DFT results

[DD-PBE0 on r2SCAN+rVV10 geometries] perovskite CaTiO3 with 2 Nb for Ti and 1 Ca vacancy in 8 formula units, lowest arrangement found, stress-free, space group P1 (remark: not checked against measurements): calculated VBM–CBM gap = 3.84 eV
[r2SCAN+rVV10] a (001) superlattice of rutile TiO2 and HfO2, 2 and 1 cation planes in turn, stress-free, space group P21/c (remark: not checked against measurements; the rutile cell can't hold a distortion that may lower it; functionals give different space groups): calculated VBM–CBM gap = 2.57 eV
[HSE06 on r2SCAN+rVV10 geometries] rutile TiO2 with 1 Mg for Ti and 2 Ta for Ti in 8 formula units, lowest arrangement found, stress-free, space group Imm2 (remark: not checked against measurements): calculated VBM–CBM gap = 3.63 eV
[PBEsol] Hf0.5Zr0.5O2 (Pca2₁) doped with Ge at 6.25% of the cation sublattice, (001) film at -3% biaxial strain, one quasi-random Hf15Zr15Ge2O64 cell (remark: not checked against measurements): calculated VBM–CBM gap (counting any defect levels) = 3.57 eV
[r2SCAN+rVV10] (010) 180° domain wall in orthorhombic Pca21 ZrO2, with the tetragonal pattern reversed and the polar layers shifted by half a cell, strained across the polar axis by 0% along a and -1.5% along b (remark: not checked against measurements): calculated VBM–CBM gap (of a single domain, on the supercell's k-mesh) = 4.38 eV, calculated VBM–CBM gap (with the walls, on the supercell's k-mesh) = 3.86 eV, ΔE_VBM relative to a single domain = 0.43 eV, conduction band edge relative to a single domain's = -0.09 eV
[HSE06 on r2SCAN+rVV10 geometries] zinc-blende-type AlN alloyed with Cr at a cation fraction of 50%, stress-free, one quasi-random Al24Cr24N48 cell (remark: this method missed its lab check; an electronic state is unsure; a structure has almost no gap, so the k-mesh may be too coarse): calculated VBM–CBM gap (counting any defect levels) = 0.21 eV
[HSE06 on r2SCAN+rVV10 geometries] AlN:Ca,Hf (25 and 25 cat%, respectively), layered hexagonal structure with the layers fixed flat, stress-free, one quasi-random Al24Ca12Hf12N48 cell (remark: this method missed its lab check): calculated VBM–CBM gap (counting any defect levels) = 2.03 eV
[r2SCAN+rVV10] P21/c-phase HfO2 doped with tin (6.25% of cations) and containing uncompensated oxygen vacancies (3.12% of oxygen sites), stress-free, one quasi-random Hf30Sn2O62 cell (remark: not checked against measurements): calculated VBM–CBM gap (counting any defect levels) = 3.32 eV